ScFe2Si2 [Pbcm, #57] by r2SCAN → max. atomic moment 2.20 μB, volume magnetization μ0M 0.00 T, lowest energy among non-FM spin configurations, referenced to FM -94 meV per magnetic atom
NaCr5S8 [P2/m, #10] by r2SCAN → max. atomic moment 2.75 μB, volume magnetization μ0M 0.41 T, lowest energy among non-FM spin configurations, referenced to FM -12.9 meV per magnetic atom
ordered Mg0.5Hg1.5Zr [P4/mmm, #123] by r2SCAN → max. atomic moment 0.19 μB, volume magnetization μ0M 0.00 T, absolute value of the spin polarization at EF 0.0 %, lowest energy among non-FM spin configurations, referenced to FM -1 meV per magnetic atom
Li2Cr3VO8 [P4332, #212] by r2SCAN+U → max. atomic moment 2.38 μB, volume magnetization μ0M 0.00 T, lowest energy among non-FM spin configurations, referenced to FM -17.6 meV per magnetic atom
CsMn2O4 [I-4, #82] by r2SCAN+U → max. atomic moment 3.78 μB, volume magnetization μ0M 0.57 T, lowest energy among non-FM spin configurations, referenced to FM 3 meV per magnetic atom
CaCo4O5 [C2/m] by r2SCAN+U → max. atomic moment 2.58 μB, volume magnetization μ0M 0.00 T, lowest energy among non-FM spin configurations, referenced to FM -43 meV per magnetic atom
EuO [P63/mmc, #194] by r2SCAN+rVV10 → max. atomic moment 6.68 μB, volume magnetization μ0M 2.53 T, absolute value of the spin polarization at EF 100 %, lowest energy among non-FM spin configurations, referenced to FM 42 meV per magnetic atom [lab value: EuO (NaCl type, Fm-3m): saturation magnetisation = 2.4 T (approximate); EuO (rock salt, Fm-3m): ordered moment = 6.9 μB (for Eu)]
YCrSiO5 [C2/c, #15] by r2SCAN+U → max. atomic moment 2.31 μB, volume magnetization μ0M 0.00 T, lowest energy among non-FM spin configurations, referenced to FM -12 meV per magnetic atom
Cs2MnSnTe4 [Fddd, #70] by PBE → max. atomic moment 4.20 μB, volume magnetization μ0M 0.00 T, lowest energy among non-FM spin configurations, referenced to FM -12 meV per magnetic atom
UOsIrSi2 [P4/nmm, #129] by r2SCAN → max. atomic moment 2.20 μB, volume magnetization μ0M 0.00 T, absolute value of the spin polarization at EF 0.0 %, lowest energy among non-FM spin configurations, referenced to FM -43 meV per magnetic atom
Rb2Fe2O5 [I213, #199] by r2SCAN+U → max. atomic moment 2.91 μB, volume magnetization μ0M 0.00 T, lowest energy among non-FM spin configurations, referenced to FM -49 meV per magnetic atom
FeOBr [P21/c, #14] by r2SCAN+rVV10 → max. atomic moment 3.53 μB, volume magnetization μ0M 0.00 T, lowest energy among non-FM spin configurations, referenced to FM -284 meV per magnetic atom
Mn2FeB2 [P4/mbm, #127] by r2SCAN → max. atomic moment 2.37 μB, volume magnetization μ0M 1.71 T, absolute value of the spin polarization at EF 43 %, lowest energy among non-FM spin configurations, referenced to FM 88 meV per magnetic atom
Li2V(PO4)F [C2/c, #15] by r2SCAN+U → max. atomic moment 2.25 μB, volume magnetization μ0M 0.00 T, lowest energy among non-FM spin configurations, referenced to FM -7 meV per magnetic atom
CoCrO2(OH)2 [Pmc21, #26] by r2SCAN → max. atomic moment 2.37 μB, volume magnetization μ0M 0.00 T, lowest energy among non-FM spin configurations, referenced to FM -21 meV per magnetic atom
AgRuF7 [P63mc, #186] by r2SCAN+rVV10 → max. atomic moment 1.55 μB, volume magnetization μ0M 0.00 T, lowest energy among non-FM spin configurations, referenced to FM -44 meV per magnetic atom
BiFeO3 [P2/c, #13] by r2SCAN → max. atomic moment 3.51 μB, volume magnetization μ0M 0.00 T, lowest energy among non-FM spin configurations, referenced to FM -343 meV per magnetic atom [lab value: BiFeO3 (R3c): saturation magnetisation = 0.01488 T (film, 298 K, weak ferromagnetism, maximum field 2387 kA/m); BiFeO3 (perovskite, R3c): ordered moment = 3.7 μB (for Fe, neutron diffraction)]
KWOF2 [I212121] by r2SCAN+rVV10 → max. atomic moment 1.04 μB, volume magnetization μ0M 0.00 T, lowest energy among non-FM spin configurations, referenced to FM -408.9 meV per magnetic atom
Fe3O4 [Imma] by r2SCAN+rVV10 → max. atomic moment 3.61 μB, volume magnetization μ0M 0.64 T, absolute value of the spin polarization at EF 100 %, lowest energy among non-FM spin configurations, referenced to FM -253 meV per magnetic atom [lab value: Fe3O4 (Fd-3m): ordered moment = 3.82 μB (single crystal, for Fe, 298 K, A (tetrahedral) site, 1.2% Ti, room temperature uncertain); Fe3O4 (magnetite, Fd-3m): saturation magnetisation = 0.63 T]
VO [Pm-3m] by r2SCAN → max. atomic moment 0.63 μB, volume magnetization μ0M 0.05 T, absolute value of the spin polarization at EF 15 %, lowest energy among non-FM spin configurations, referenced to FM -7.7 meV per magnetic atom
Re6Co6As [R-3m, #166] by r2SCAN → max. atomic moment 1.41 μB, volume magnetization μ0M 0.59 T, absolute value of the spin polarization at EF 17 %, lowest energy among non-FM spin configurations, referenced to FM 3.3 meV per magnetic atom
CaMn2N2 [I4/mmm, #139] by r2SCAN+rVV10 → max. atomic moment 3.06 μB, volume magnetization μ0M 0.00 T, lowest energy among non-FM spin configurations, referenced to FM -439 meV per magnetic atom
Fe9Si3O16 [R3m, #160] by r2SCAN+U (remark: the magnetic order is undecided) → max. atomic moment 3.92 μB, volume magnetization μ0M 0.81 T, lowest energy among non-FM spin configurations, referenced to FM -72 meV per magnetic atom
MnP2O6 [I-42m, #121] by PBE → max. atomic moment 3.99 μB, volume magnetization μ0M 0.00 T, lowest energy among non-FM spin configurations, referenced to FM -4 meV per magnetic atom